{"compound": "orthorhombic silicon(IV) selenide(110)", "system": "terminated by Se over Se and 2 Si", "method": "r²SCAN+rVV10", "surface energy [J/m²]": 0.12}